Computed values

the gas-phase reaction Cr(Me-amd)3 + H2O → Cr(OH)(Me-amd)2 + HMe-amd, Me-amd: N,N'-dimethylacetamidinato by ωB97M-V//PBE0-D3(BJ) (remark: not checked against measurements) => ΔrH(298 K) 68.8 kJ/mol, Gibbs free energy of reaction at 298 K and 1 bar 64 kJ/mol, Gibbs free energy of reaction at 500 K and 1 bar 57 kJ/mol, Gibbs free energy of reaction at 700 K and 1 bar 49 kJ/mol
gas-phase reaction IrCl3 + SiH4 → IrHCl2 + SiH3Cl by ωB97M(2)//PBE0-D3(BJ) (remark: not checked against measurements) => ΔrH(298 K) -99.5 kJ/mol